Simulation summary

formula; symmetry; system; functional; remark; result; measured
BaP4; P21/c, no. 14; -; HSE06; -; "density 3.131 g/cm3; mean nearest-neighbor separation 2.359 Å; unit-cell edge length a 6.404 Å; unit cell dimension b 5.424 Å; c 8.003 Å; β angle of the conventional unit cell 94.52 °"; -
Sn2Cu; C2/c, no. 15; -; HSE06; -; density of states N(E) averaged over approximately E_F ± 0.2 eV 0.351 states/eV per atom; -
FeIr7; Fm-3m, no. 225; external pressure of 20 GPa; r²SCAN; not the ground state; "spin polarization ratio near the Fermi energy 1.69 %; max. atomic spin moment m_s 3.417 Bohr magnetons"; -
Y2Ir2In; Immm, no. 71; ε_biax = +3% in the (100) plane; r²SCAN; -; "density of states N(E) averaged over approximately E_F ± 0.2 eV 0.638 states/eV per atom; strain-induced change in total energy 17.02 meV per atom; mean biaxial stress (tension positive) 3.893 GPa"; -
Ba2PCl; R-3m; -; AM05; -; lowest zone-center optical phonon frequency (negative if imaginary) 71.54 cm-1; -
Ti2NbMo3N6; R3, no. 146; -; PBEsol; without LO-TO splitting; highest phonon wavenumber at q = 0 (without LO–TO splitting) 624 cm-1; -
kesterite Ag2ZnSnTe4; -; ε_biax = +1.5% in the (001) plane; GW (G0W0 from HSE06); -; calculated energy gap 0.94 eV; -
Mg2PdO4; Cmmm; -; PBEsol on HSE06 bands+SOC; -; directionally averaged electron mobility at room temperature 57.20 cm²/Vs; -
Sn3Te2I2; C2/m, no. 12; -; PBEsol; -; highest zone-center phonon frequency of the computed cell 134.2 cm-1; -
manganese germanium nitride (MnGeN2); P63/mmc, no. 194; with the lattice vectors of CoGeN2; PBEsol; -; lowest zone-center optical phonon frequency (negative if imaginary) 48.36 cm-1; -
Ta2O5; Cmmm; at 1.5 GPa; PBEsol; -; "unit-cell edge length a 3.836 Å; unit cell dimension b 12.99 Å; c 3.859 Å; density 7.634 g/cm3; mean nearest-neighbor separation 1.932 Å; minimum first-shell distance around O 1.899 Å"; Ta2O5 (orthorhombic) at ambient pressure: density = 8.02 g/cm³ (theoretical density)
AgAl3As2Te2; P-4m2, no. 115; ε_biax = -0.8% in the (100) plane; PBEsol; without LO-TO splitting; highest phonon wavenumber at q = 0 (without LO–TO splitting) 371 cm-1; -
TiNH; F-43m, no. 216; +4.5% shear deformation between [001] and [110]; HSE06; -; "mean nearest-neighbor separation 1.933 Å; minimum first-shell distance around Ti 1.924 Å; first-shell Ti bond distance (max.) 2.171 Å"; -
MnFe2Ni3; P4/mmm, no. 123; -; PBEsol+DMFT; -; "maximum dynamically screened moment of a d shell in the paramagnetic state 3.472 Bohr magnetons; largest instantaneous d-shell magnetic moment 3.641 Bohr magnetons"; -
GaAsSSe3; P1, no. 1; -; PBEsol; -; bulk modulus 20 GPa; -
Zr2RuZn; P4/mmm, no. 123; -; revTPSS; -; density of states N(E) averaged over approximately E_F ± 0.2 eV 0.460 states/eV per atom; -
Rh5Ru; P4/mmm, no. 123; -; r²SCAN; -; formation energy per atom 0.01 eV atom⁻¹; -
ordered YAl0.75Ga0.25O3; P-1, no. 2; -; B3LYP; -; calculated energy gap 7.43 eV; -
Ba2V3O9; P21; -0.5% biaxial strain in the (001) plane; HSE12; -; calculated energy gap 3.65 eV; -
TaPd; P4/nmm, no. 129; ε_biax = -3% in the (001) plane; EAM (force field); doubtful: it relaxed to a cell whose proportions differ from the given one's by over 8%; lowest zone-center optical phonon frequency (negative if imaginary) 112.1 cm-1; -
Mn2Al2Ge; P-3m1, no. 164; -; HSE06; -; net magnetic moment μ 1.46 μB/atom; -
GaAu2Cu9; P-3m1, no. 164; -; PBEsol; -; atomic volume 12.6 Å^3/atom; -
Al2B4As3P3; Cm, no. 8; -; LDA; doubtful: it includes the strain energy of another functional's geometry; E_mix (ref. AlB2As3 and AlB2P3, both P3m1) 7.184 meV per atom; -
Au3Ag2In; P-6m2, no. 187; -; r²SCAN; -; lowest zone-center optical phonon frequency (negative if imaginary) 29.60 cm-1; -
LaNi2Mg; R-3m, no. 166; with the lattice vectors of LaNi2In; vdW-DF-C09; -; "density of states N(E) averaged over approximately E_F ± 0.2 eV 0.645 states/eV per atom; avg. Fermi velocity v_F 3.447 10⁵ m/s"; -
Ca3SiF2; Cmcm, no. 63; -; HSE06; -; bulk modulus 46 GPa; -
IrRuCuAl; F-43m; -; r²SCAN; -; "density 12.20 g/cm3; mean nearest-neighbor separation 2.569 Å; unit-cell edge length a 5.934 Å; average distance from the Ru site to its 8 nearest neighbors 2.569 Å"; -
GaAlNP; P3m1; -1.5% uniaxial strain along [11-20]; r²SCAN; -; "strain-induced change in total energy 1.773 meV per atom; uniaxial normal stress (compression negative) -2.662 GPa"; -
LaPdZnGe2; I-4m2, no. 119; ε_biax = -2% in the (110) plane; PBEsol; -; "density of states N(E) averaged over approximately E_F ± 0.2 eV 0.252 states/eV per atom; strain-induced change in total energy 8.537 meV per atom; mean biaxial stress (tension positive) -3.685 GPa"; -
NaHgBiF6; P3, no. 143; -; PBEsol; -; average electron effective mass 2.46 m_0; -
InAl3PAs3; Pmm2; -1% uniaxial strain along [010]; GFN1-xTB (tight binding); -; atomic volume 22.7 Å^3/atom; -
Ba2CuNiO4; C2/m; -1% biaxial strain in the (001) plane; r²SCAN; without LO-TO splitting; highest phonon wavenumber at q = 0 (without LO–TO splitting) 579 cm-1; -